Simulation summary

| crystal | symmetry | functional | remark | ω_max(Γ) [cm⁻¹] |
|---|---|---|---|---|
| Nb4AlSn | I422 | hybrid DFT (HSE06) | without LO-TO splitting | 394 |